Within an independent-particle absorption spectrum with spin-orbit coupling (PBE, with HSE06's shift), Au3IrI6 (P312) (gap: HSE06, wavelength: 589, thickness: 500) is found to have an absorption coefficient at 589 nm with spin-orbit coupling of 0.00 per μm.
KCuTe (P63/mmc) (gap: HSE06, wavelength: 589, thickness: 500) was studied in r2SCAN with spin-orbit coupling, by independent particles and with the shift to HSE06's gap (remark: rough), where its absorption coefficient at 589 nm with spin-orbit coupling equals 6.10 per μm.